Computed values

[r2SCAN] Pt₂Ni₉Ge (I4/mmm), I4/mmm-ordered, unlike-pair fraction 56%: atomic volume = 12 A^3/atom
[PBEsol] Bi₂RuAlO₆ (R-3), (0001) biaxial strain, ε_∥ = +1.5%, ε_⊥ = 0: magnetization M = 0.1 μB per atom